Computed values

According to GGA-PBEsol, Mo3Nb3Pt2 in R32 has an energy of mixing from Mo3Pt and Nb3Pt in the Pm-3n structure of -10.09 meV/atom.